Computed values

BiYO$_4$ (001) in No. 13 (5.4 Å film) was studied in PBEsol, where its surface energy equals 1.06 J/m2. Within GAM, AlHg$_2$AgTe$_4$ in No. 121 is found to have a bulk modulus of 29 GPa.